1. CaGdO2 in R-3m, interstitial P: DFT-r2SCAN Δμ_tot of the cell upon incorporation of a single P atom 0.68 Bohr magnetons
2. anti-bixbyite Zn3N2, P_i center: DFT-r2SCAN Δμ_tot of the cell upon incorporation of a single P atom 1.06 Bohr magnetons